DFT results

formula  space group  system  theory  remark  result
FeAl  Pm-3m  slip along [001] on the (100) plane  PBEsol on r²SCAN geometries  not checked against measurements  unstable stacking energy, atoms relaxed only perpendicular to the fault plane 2380 mJ/m²
Si  Fd-3m  glide on (111) with slip vector 1/2[1-10], shuffle-type slip, interplanar direction compressed by 3%, energy counted with the work against the fixed normal stress  r²SCAN  not checked against measurements  unstable stacking energy, atoms relaxed only perpendicular to the fault plane 1753 mJ/m²; fractional slip displacement at the energy maximum, relaxed only along the plane normal 0.5; theoretical shear strength from the maximum slope of the γ-surface slip path, with relaxation only perpendicular to the slip plane 15.94 GPa
Os  P63/mmc  glide on (0001) with slip vector 1/3[1-100], 2% in-plane biaxial compression  r²SCAN  not checked against measurements  unstable stacking energy, atoms relaxed only perpendicular to the fault plane 1319 mJ/m²; fractional slip displacement at the energy maximum, relaxed only along the plane normal 0.54; theoretical shear strength from the maximum slope of the γ-surface slip path, with relaxation only perpendicular to the slip plane 25.63 GPa; γ-surface energy at the full slip vector, atoms relaxed only perpendicular to the slip plane 728 mJ/m²
Ni3Si  Pm-3m  slip by 1/2[1-10] on (111), between atomic planes 2.00 Å apart  LDA on r²SCAN geometries  not checked against measurements  unstable stacking energy, atoms relaxed only perpendicular to the fault plane 1111 mJ/m²; γ-surface energy at the full slip vector, atoms relaxed only perpendicular to the slip plane 739 mJ/m²
HfN  Fm-3m  glide on (110) with slip vector 1/2[1-10], 2% in-plane biaxial compression  LDA on r²SCAN geometries  not checked against measurements  unstable stacking energy, atoms relaxed only perpendicular to the fault plane 1610 mJ/m²
BAs  F-43m  glide on (111) with slip vector 1/6[11-2], glide set, εxx = εyy = +2% with z along the slip-plane normal  LDA on r²SCAN geometries  not checked against measurements  unstable stacking energy, atoms relaxed only perpendicular to the fault plane 2253 mJ/m²; γ-surface energy at the full slip vector, atoms relaxed only perpendicular to the slip plane 76.6 mJ/m²
Ru  P63/mmc  glide on (0001) with slip vector 1/3[1-100]  RPBE on r²SCAN geometries  not checked against measurements  unstable stacking energy, atoms relaxed only perpendicular to the fault plane 916 mJ/m²; γ-surface energy at the full slip vector, atoms relaxed only perpendicular to the slip plane 593 mJ/m²
Al  Fm-3m  glide on (111) with slip vector 1/6[11-2]  PBEsol on r²SCAN geometries  not checked against measurements  unstable stacking energy, atoms relaxed only perpendicular to the fault plane 170 mJ/m²; γ-surface energy at the full slip vector, atoms relaxed only perpendicular to the slip plane 126 mJ/m²
MoSi2  I4/mmm  slip along [100] on the (011) plane, interlayer gap 0.98 Å at the cut, equibiaxial compressive strain of 2% within the slip plane  PBEsol on r²SCAN geometries  not checked against measurements  unstable stacking energy, atoms relaxed only perpendicular to the fault plane 2243 mJ/m²
Cu  Fm-3m  glide on (111) with slip vector 1/6[11-2], stretched by 3% perpendicular to the plane, with the work term for that constant stress included  RPBE on r²SCAN geometries  not checked against measurements  unstable stacking energy, atoms relaxed only perpendicular to the fault plane 108 mJ/m²; γ-surface energy at the full slip vector, atoms relaxed only perpendicular to the slip plane 28.5 mJ/m²
CoSi2  Fm-3m  glide on (111) with slip vector 1/2[1-10], slip between atomic layers 1.57 Å apart, 2% in-plane biaxial tension  PBEsol on r²SCAN geometries  not checked against measurements  γ_usf, relaxed parallel as well as perpendicular to the slip plane 1287 mJ/m²
PtSi  Pnma  slip along [100] on the (010) plane, 1.80 Å gap between the atomic planes sheared past each other, unit cell with b < a < c  RPBE on r²SCAN geometries  not checked against measurements  unstable stacking energy, atoms relaxed only perpendicular to the fault plane 1569 mJ/m²
InP  F-43m  glide on (111) with slip vector 1/6[11-2], glide set, free-electron concentration of 10×10²⁰ cm⁻³  LDA on r²SCAN geometries  not checked against measurements  unstable stacking energy, atoms relaxed only perpendicular to the fault plane 1144 mJ/m²; γ-surface energy at the full slip vector, atoms relaxed only perpendicular to the slip plane 20.6 mJ/m²
AlN  P63mc  glide on (0001) with slip vector 1/3[2-1-10], on the shuffle plane  LDA on r²SCAN geometries  not checked against measurements  unstable stacking energy, atoms relaxed only perpendicular to the fault plane 2684 mJ/m²
CdSe  P63mc  slip along [0001] on the (10-10) plane, slip between atomic layers separated by 2.51 Å  r²SCAN  not checked against measurements; a relaxation didn't converge; the crystal came apart on this path, so it's no barrier to slip  unstable stacking energy, atoms relaxed only perpendicular to the fault plane 1010 mJ/m²; fractional slip displacement at the energy maximum, relaxed only along the plane normal 0.5; theoretical shear strength from the maximum slope of the γ-surface slip path, with relaxation only perpendicular to the slip plane 6.84 GPa
PdSi  Pnma  slip by [010] on (001), between atomic planes 0.88 Å apart, axes b < a < c  PBEsol on r²SCAN geometries  not checked against measurements  unstable stacking energy, atoms relaxed only perpendicular to the fault plane 1443 mJ/m²
Ti  P63/mmc  slip by 1/3[2-1-10] on (0001)  RPBE on r²SCAN geometries  not checked against measurements; the true top may lie between two points  γ_usf, relaxed parallel as well as perpendicular to the slip plane 387 mJ/m²
GaSb  F-43m  glide on (111) with slip vector 1/6[11-2], glide set, hole-doped to 10×10²⁰ h⁺/cm³  HSE06 on r²SCAN geometries  not checked against measurements; the cell has little or no gap  unstable stacking energy, atoms relaxed only perpendicular to the fault plane 854 mJ/m²; γ-surface energy at the full slip vector, atoms relaxed only perpendicular to the slip plane 35.5 mJ/m²
RuAl  Pm-3m  slip along [001] on the (110) plane, 2% in-plane biaxial compression  r²SCAN  not checked against measurements; this method probably overstates the magnetism  unstable stacking energy, atoms relaxed only perpendicular to the fault plane 1024 mJ/m²; fractional slip displacement at the energy maximum, relaxed only along the plane normal 0.5; theoretical shear strength from the maximum slope of the γ-surface slip path, with relaxation only perpendicular to the slip plane 16.74 GPa
TiAl  P4/mmm  glide on (111) with slip vector 1/2[1-10], 2% in-plane biaxial compression  r²SCAN  not checked against measurements; a lower, probably false magnetic state was set aside  γ_usf, relaxed parallel as well as perpendicular to the slip plane 615 mJ/m²; fractional slip displacement at the energy maximum, with lateral as well as normal relaxation 0.34
Ni3Ga  Pm-3m  slip by 1/2[1-10] on (111), between atomic planes 2.04 Å apart  PBEsol on r²SCAN geometries  not checked against measurements  unstable stacking energy, atoms relaxed only perpendicular to the fault plane 774 mJ/m²; γ-surface energy at the full slip vector, atoms relaxed only perpendicular to the slip plane 150 mJ/m²
SiC  P63mc  glide on (0001) with slip vector 1/3[2-1-10], 4H polytype, shuffle set, p = 10×10²⁰ cm⁻³  HSE06 on r²SCAN geometries  not checked against measurements  unstable stacking energy, atoms relaxed only perpendicular to the fault plane 4255 mJ/m²
TiSi  Pnma  slip along [001] on the (010) plane, interplanar spacing at the slip plane 1.82 Å, lattice parameters b < c < a  r²SCAN  not checked against measurements; this method probably overstates the magnetism  unstable stacking energy, atoms relaxed only perpendicular to the fault plane 2256 mJ/m²; fractional slip displacement at the energy maximum, relaxed only along the plane normal 0.31; theoretical shear strength from the maximum slope of the γ-surface slip path, with relaxation only perpendicular to the slip plane 22.75 GPa
Y  P63/mmc  glide on (11-22) with slip vector 1/3[-1-123]  PBEsol on r²SCAN geometries  not checked against measurements  unstable stacking energy, atoms relaxed only perpendicular to the fault plane 704 mJ/m²
ZrSi2  Cmcm  slip along [100] on the (001) plane, glide-plane interlayer distance 1.83 Å, c the shortest and b the longest cell axis  LDA on r²SCAN geometries  not checked against measurements  unstable stacking energy, atoms relaxed only perpendicular to the fault plane 2105 mJ/m²
BeSe  F-43m  glide on (111) with slip vector 1/2[1-10], on the shuffle plane  LDA on r²SCAN geometries  not checked against measurements  γ_usf, relaxed parallel as well as perpendicular to the slip plane 1264 mJ/m²
TiB2  P6/mmm  glide on (01-11) with slip vector 1/3[11-2-3], slip between atomic layers separated by 1.35 Å  LDA on r²SCAN geometries  not checked against measurements  unstable stacking energy, atoms relaxed only perpendicular to the fault plane 4609 mJ/m²
InAs  F-43m  slip by 1/6[11-2] on (111), in the glide set  PBEsol on r²SCAN geometries  not checked against measurements  unstable stacking energy, atoms relaxed only perpendicular to the fault plane 1031 mJ/m²; γ-surface energy at the full slip vector, atoms relaxed only perpendicular to the slip plane 35.3 mJ/m²
Pd  Fm-3m  glide on (111) with slip vector 1/6[11-2], 2% in-plane biaxial compression  LDA on r²SCAN geometries  not checked against measurements  unstable stacking energy, atoms relaxed only perpendicular to the fault plane 231 mJ/m²; γ-surface energy at the full slip vector, atoms relaxed only perpendicular to the slip plane 155 mJ/m²
InN  P63mc  slip by 1/3[-12-10] on (10-10), between atomic planes 2.05 Å apart  LDA on r²SCAN geometries  not checked against measurements  unstable stacking energy, atoms relaxed only perpendicular to the fault plane 1480 mJ/m²
CoAl  Pm-3m  glide on (112) with slip vector 1/2[11-1]  RPBE on r²SCAN geometries  not checked against measurements  unstable stacking energy, atoms relaxed only perpendicular to the fault plane 1281 mJ/m²; γ-surface energy at the full slip vector, atoms relaxed only perpendicular to the slip plane 1348 mJ/m²
ZnS  F-43m  glide on (111) with slip vector 1/6[11-2], slip between the narrowly spaced planes (glide set), 3% out-of-plane tension, p–V-type work against that constant normal stress counted  LDA on r²SCAN geometries  not checked against measurements  unstable stacking energy, atoms relaxed only perpendicular to the fault plane 778 mJ/m²; γ-surface energy at the full slip vector, atoms relaxed only perpendicular to the slip plane 9.5 mJ/m²